Compound	Space group	Case	Functional	Remark	Result	observed
Ta2CoAu	P4/nmm, #129	-	r2SCAN	-	largest atom-resolved magnetic moment 1.60 μ_B; μ0M 0.00 T; absolute spin polarisation at the Fermi level 0.00 %; ferromagnetic stabilization energy relative to the lowest competing magnetic order -35 meV per magnetic atom	-
Ac2Ti3O9	P-3m1, #164	-	r2SCAN	-	G-modulus 109 GPa; Young's modulus E 276 GPa	-
BaSrScO3Cl (0 0 1)	P-42_1m, #113	-	r2SCAN	-	VBM depth below vacuum 5.96 eV	-
Ni4Ta7VO24	P1, #1	-	r2SCAN+U	-	G-modulus 85 GPa; Young's modulus E 221 GPa	-
Fe4Pt3Au	I4/mmm, #139	-	r2SCAN	-	V/N 14.2 Å³ per atom	-
AgCu15InB15S32	P-4, #81	-	B3LYP	-	V/N 15.4 Å³ per atom	-
V6NiPd	Pm-3, #200	-	r2SCAN	-	V/N 13.2 Å³ per atom	-
La5IrAs4	I4/m, #87	-	r2SCAN+rVV10	-	magnetic moment per atom 0.00 μ_B/atom	-
Li4Zn2AlSbS8	C2, #5	-	r2SCAN+rVV10	-	formation energy -1.07 eV atom⁻¹	-
Na2Si2O5 (disodium disilicate)	Pbcm, #57	(1 0 0) facet	HSE06, as a correction to r2SCAN	-	HSE06 depth of the valence band maximum below the vacuum level 6.72 eV; depth of the HSE06 conduction band minimum below the vacuum level 0.50 eV	-
La2EuZnO5	I4/mcm, #140	-	HSE06	-	computed band gap 2.65 eV	-
LiHgZn2AlS5	P1, #1	P at the S position (P_S)	the study of a defect (r2SCAN+rVV10, against HSE06's band edges, with one trapped carrier's self-interaction removed)	-	defect formation energy at mid-gap under the most favorable growth conditions 1.40 eV	-
CoZrSe	P4/nmm	-	r2SCAN+rVV10	-	crystallographic density Dx 6.87 g/cm^3; E_compound − E_competing phases 359 meV/atom; cohesive energy Ec 5.26 eV atom⁻¹; N(EF) 0.52 per eV per atom	-
Rh3BO6	Pnma	-	r2SCAN	-	G-modulus 107 GPa; Young's modulus E 279 GPa	-
half-Heusler HfRuSb	-	-	r2SCAN	-	√⟨v_F²⟩ 3.57 10⁵ m/s; plasma frequency along the a axis 4.18 eV; intraband plasma frequency for b-axis polarisation 4.18 eV; c-axis plasma energy ħω_p 4.18 eV	-
Zr11N12	P-31m, #162	-	r2SCAN	-	crystallographic density Dx 6.58 g/cm^3; E_compound − E_competing phases 296 meV/atom; cohesive energy Ec 6.83 eV atom⁻¹; N(EF) 0.20 per eV per atom	-
Li24CuZn7P4	P3m1	(10-10) surface	r2SCAN	perhaps lowered by a distortion	E_surf 0.69 J m-2	-
SbAsTe3	R3m, #160	-	HSE06	without spin-orbit coupling	computed band gap 0.37 eV	-
Ag2CdSnSe3S	Cm, #8	Pd at the Ag position (Pd_Ag)	the study of a defect (r2SCAN+rVV10, against HSE06's band edges)	-	defect formation energy at mid-gap under the most favorable growth conditions 1.15 eV	-
KZnN	I4/mmm, #139	-	r2SCAN+rVV10	-	G-modulus 12 GPa; Young's modulus E 32 GPa	-
CuAu-type silver indium disulfide	-	-	r2SCAN+rVV10	-	crystallographic density Dx 4.92 g/cm^3; cohesive energy Ec 3.54 eV atom⁻¹	AgInS2 (chalcopyrite, I-42d): density 4.97 g/cm³
CaLaMgSbO6	Pc, #7	-	r2SCAN	-	computed smallest valence-to-conduction band separation at the same k-point 4.80 eV	-
Sc5AsSe4	Immm, #71	-	r2SCAN	-	magnetic moment per atom 0.00 μ_B/atom	-
Zn2TiSnN4	Pmn2_1, #31	-	r2SCAN	-	compression modulus 163 GPa	-